We ran DD-r2SCANH with spin-orbit coupling on S₂TeY₂ (space group Immm, #71) and found that its calculated band gap is 2.9 eV. We ran HSE06 on Bi₂MgTiO₆ (bismuth magnesium titanate) (space group R3, #146) and found that its calculated band gap is 3.9 eV. When MgIn₂Te₄ (magnesium indium telluride) (space group I4̄, #82) is calculated with r2SCAN+rVV10, the calculated band gap is 1.7 eV. When Sc2SiSe (space group I41/amd) is calculated with HSEsol, the calculated band gap is 0.0 eV. When HfMoV (space group Imma, #74) is calculated with r2SCAN, the calculated band gap is 0.0 eV. We ran r2SCANh on Zn8NiTa15N32 (space group C2) and found that its calculated band gap is 0.0 eV. In experiments on OsAsS (P21/c), the band gap is 1.3 eV. We ran HSE06 on osarsite (OsAsS) (space group P21/c) and found that its calculated band gap is 1.9 eV. When BiInO₈Ta₂ (space group P2/c, #13) is calculated with HSE06, the calculated band gap is 4.5 eV. When Mg₂₄STe₃₁Zn₈ (space group R3m, #160) is calculated with HSEsol, the calculated band gap is 2.7 eV. We ran HSE06 on BaV₂O₆ (barium metavanadate) (space group C222, #21) and found that its calculated band gap is 4.3 eV. We ran HSE06+D3 on AsCuGeS (space group R3m, #160) and found that its calculated band gap is 0.5 eV. We ran HSE06 on CsLiUF8 (space group I-4) and found that its calculated band gap is 4.5 eV.